Within SevenNet-0 (machine-learned potential), cubic tantalum germanide TaGe in Fm3̄m is found to have a formation energy per atom of -0.14 eV atom⁻¹.
Within HSE06@PBE, tetragonal lithium tantalum niobium oxide Li₂TaNbO₆ in P4/mmm is found to have a computed minimum direct energy gap of 3.886 eV.